Calculated properties

r²SCAN+rVV10 run on slab model of the antipolar orthorhombic Pbca Hf0.5Zr0.5O2 (100) surface (free-standing, 6 cation layers), indexed on a 10.0 × 5.2 × 5.1 Å cell, Hf and Zr in alternate planes, 1×2 cell, bare (remark: not checked against measurements) finished: d_1,2 (cation layers numbered from the surface, mean of both surfaces) = 2.262 Å, d_2,3 (cation layers numbered from the surface, mean of both surfaces) = 2.703 Å, d_3,4 (cation layers numbered from the surface, mean of both surfaces) = 2.307 Å